First-principles data

Calculations on VPd2 deposited on GaP(110) with r2SCAN yield an interfacial energy of 0.37 J/m2.
With r2SCAN, we obtain for Ni3Ge deposited on α-Ga2O3(0001) an interfacial energy of 1.43 J/m2.